Calculated properties

Task: estimate the DFT (r2SCAN) result for an O atom (bonded to 3 Ga at 1.81 to 1.94 Å) in amorphous gallium zinc oxide with an atomic Ga:Zn ratio of 2:1 (melt-quench model no. 4, without defects) (remark: such values missed their lab check; a learned potential made the glass).
Answer: ¹⁷O quadrupolar coupling constant C_Q 5.77 MHz and asymmetry parameter η of the electric field gradient tensor 0.40

Q: What does HSE06 on r2SCAN geometries give for an O atom (bonded to 1 In and 2 Ga; 2.91 Å from the defect) at an O vacancy (charge +2; the missing O was bonded to 1 In and 2 Ga; nearest metals Ga at 2.1 Å, Ga at 2.4 Å, In at 2.5 Å, Ga at 3.6 Å and Ga at 3.6 Å) in amorphous In-Ga oxide (In:Ga = 1:5) (remark: such values missed their lab check; a learned potential made the glass; includes a lasting rearrangement of the glass)?
A: The ¹⁷O quadrupolar coupling constant C_Q is 4.45 MHz.

Task: estimate the LAK on r2SCAN geometries result for an O atom (bonded to 4 Zn; 3.17 Å from the defect) at an O vacancy (charge 0; the missing O was bonded to 4 Zn; nearest metals Zn at 1.6 Å, Zn at 1.7 Å, Zn at 1.7 Å, Zn at 2.0 Å and Zn at 3.1 Å) in amorphous Ga-Zn oxide (Ga:Zn = 1:5) (remark: such values missed their lab check; a learned potential made the glass).
Answer: ¹⁷O quadrupolar coupling constant C_Q -2.15 MHz

Q: What does LAK on r2SCAN geometries give for an O atom (bonded to 3 In; to 4 In without the defect; 3.48 Å from the defect) at an O vacancy holding one H (charge -1; as H on metal; the missing O was bonded to 2 In and 1 Zn; nearest metals In at 1.4 Å, In at 2.0 Å, Zn at 3.1 Å, Zn at 3.2 Å and In at 3.7 Å) in amorphous indium zinc oxide with an atomic In:Zn ratio of 2:1 (remark: such values missed their lab check; a learned potential made the glass; metals trap two of the electrons, and in HSE06 such forms are almost never as stable as charge +1; includes a lasting rearrangement of the glass)?
A: The ¹⁷O quadrupolar coupling constant C_Q is 4.78 MHz.